MnNi7 (space group Fm-3m), -1.5% biaxial strain in the (001) plane by hybrid DFT (HSE06) → average volume per atom 11.2 Å³ per atom
Ta3Te (space group Pm-3n, cubic) by r2SCAN+SOC → density of states within about 0.2 eV of the Fermi energy 0.507 states/eV per atom